Calculated properties

## W(CO)6 adsorbed on Si(100)-(2×1), with one Cl on each dimer atom, coverage 0.85 per nm², intact
r2SCAN+rVV10 results
remark: not checked against measurements
adsorbate binding energy Eb (more negative = stronger binding): -0.34 eV

## low-density amorphous structure of InGaZnO4 at 5.53 grams per cubic centimetre, O atom (bonded to 2 Ga and 1 Zn; 3.55 Å from the defect) at an O vacancy holding one H (charge -1; as H on metal; the missing O was bonded to 2 In, 1 Ga and 1 Zn; nearest metals Zn at 1.6 Å, In at 2.0 Å, In at 2.7 Å, Ga at 3.3 Å and Zn at 3.4 Å)
r2SCAN results
remark: not checked against measurements; a learned potential made the glass; metals trap two of the electrons, and in HSE06 such forms are almost never as stable as charge +1; includes a lasting rearrangement of the glass; without the cell's charged background, about 0.2 eV higher per unit of positive charge; with the core hole its sign may differ
O 1s binding energy shift in the initial-state approximation, relative to the O mean in the pristine film: 0.43 eV
initial-state O 1s core-level shift (CLS) from the same atom's binding energy in the pristine structure: 0.17 eV

## methylated a-SiO2 (SiOCH model) with 2.8 Si-CH3 and 1.4 OH per nm², reaction O-H* + Ta(NtBu)(NMe2)3 → O-Ta(NtBu)(NMe2)2* + HNMe2 (Ta(NtBu)(NMe2)3 = (tert-butylimido)tris(dimethylamido)tantalum), 1.45 nm² supercell, gas pressure 10 Pa
transition-state theory on r2SCAN+rVV10 results
remark: not checked against measurements; an upper limit; one patch of a glass that a learned potential made; the slab may have a lower form
Arrhenius activation energy of the gaseous product's desorption step, 250 °C: 0.54 eV
log10 of the pre-exponential of the product desorption step in s⁻¹ at 250 °C: 18.2
log10 of the first-order rate constant for desorption of the gaseous product in s⁻¹ at 250 °C: 13.0

## NH3 on Ni-terminated δ-Ni2Si(100), indexed with b < a < c
detailed balance with unit sticking on RPBE//rev-vdW-DF2 results
remark: the same calculation in rev-vdW-DF2 missed its lab check on binding energies
log10 k_des (s⁻¹) at 200 °C: 7.4
log10 k_des (s⁻¹) at 300 °C: 8.7
log10 k_des (s⁻¹) at 400 °C: 9.6

## gas-phase dissociative ionization e⁻ + Zn(allyl)Me → ZnMe⁺ + allyl + 2 e⁻
ωB97M-V//ωB97X-D3(BJ) results
remark: not checked against measurements
thermodynamic threshold energy at 0 K: 9.70 eV

## hydrogenated amorphous silicon carbonitride (SiCN:H) with 39% H (modelled as Si36N22C28H54), one He atom, at one cell's bottleneck, centred 1.96 Å from the nearest atom of the undisturbed glass, closest contact He to H 2.09 Å
PBE0-D3(BJ) on r2SCAN+rVV10 geometries results
remark: not checked against measurements; the glass is a bond-switching model
permeation energy barrier ΔE_perm (top of the easiest pathway through the glass, with the free gas as zero): 0.07 eV
overall diffusion barrier along the optimal minimum-energy path (MEP) through the glass, referenced to the lowest-energy site: 0.10 eV

## cassiterite (O2Sn), point defect C_Sn, charge state 0, off-center C resembling a vacancy-interstitial pair, defect density 1e20 cm⁻³
PBEsol (partly with r2SCAN force constants) + T-matrix and Boltzmann transport results
remark: the same calculation in r2SCAN missed its lab check
phonon thermal conductivity normal to the c-axis at 300 K: 18.1 W/(m·K)
lattice thermal conductivity along the c axis at 300 K: 24.2 W/(m·K)

## beta-N4Si3, P_Si–H_i complex, total magnetization (μB): 1 for q = +1, 0 for q = 0
DD-r2SCAN results
remark: it has rearranged away from the named sites; one charge is never the lowest (negative U); such values missed their lab check
Eem for electron capture at q = +1 (vertical, if radiative): 3.57 eV
vertical photoionization energy for electron emission from charge state 0: 6.26 eV
photon energy of vertical emission on hole capture at charge 0, if radiative: 0.69 eV
optical ionization energy (vertical) for hole detrapping from charge +1: 3.38 eV

## fragmentation of surface-bound Al(iPr-amd)(C2H5) into Al(C2H5) and iPr-amd adsorbates on the (110) face of NiAl (Al/Ni-terminated), iPr-amd: N,N'-diisopropylacetamidinate
harmonic transition-state theory on r2SCAN+rVV10//rev-vdW-DF2 results
remark: the same calculation in rev-vdW-DF2 missed its lab check on barriers
log10(kf/s⁻¹) at 200 °C: 1.2
log10(kf/s⁻¹) at 300 °C: 3.2
log10(kf/s⁻¹) at 400 °C: 4.6
common logarithm of the rate constant of the back reaction in s⁻¹ per site, at 300 °C and unit coverages: 5.6

## W substituting for Al at the (112)[1-10] symmetric tilt grain boundary in θ-CuAl2, substituting for Al 0.9 Å from the boundary plane, one solute atom per 0.83 nm²
r2SCAN results
remark: not checked against measurements
E_seg relative to a substitutional site in bulk CuAl2 (negative if bound): -0.65 eV

## NZr [Fm-3m, cubic], silver diffusion via vacancies, occupying the N lattice site, associated with a missing N atom
r2SCAN results
remark: this method missed its lab check
activation energy of diffusion at a fixed vacancy concentration: 3.20 eV

## Hf [P6_3/mmc, hexagonal], O at a vacancy trap site, O adjacent to 5 Hf
r2SCAN+rVV10 on rescaled r2SCAN geometries results
remark: not checked against measurements; a site further from the vacancy may bind it more
interstitial O–vacancy binding energy without zero-point correction (positive = attractive): 0.06 eV
O–vacancy binding energy (relative to interstitial O, positive for attraction, with r2SCAN ZPE correction): 0.06 eV